Calculated properties

Pd6AlTe [P4/mmm] by r2SCAN → worst-axis ρ0λ 46.2 ×10⁻¹⁶ Ω m²